Calculated properties

| formula | symmetry | theory | mean bond length at the Co site for 8-fold coordination [Å] |
|---|---|---|---|
| orthorhombic Sc$_3$Rh$_3$FeCo$_2$Cd$_3$ | Imm2 | DFT-PBEsol | 2.690 |